First-principles data

DFT-r2SCAN run on AcCsTe4Th2 [R-3m], (01-18)-oriented surface finished: E_surf = 0.41 J/m²
r2SCAN+rVV10 run on GeSi [Pnma], (110) surface finished: E_surf = 1.52 J/m²
DFT-r2SCAN run on BaW24Al4B24As2 [P-42m], (001) surface, another cut finished: E_surf = 0.67 J/m²
DFT-r2SCAN run on NbO3Ta2 [P4/mmm], (001)-oriented surface finished: E_surf = 1.80 J/m²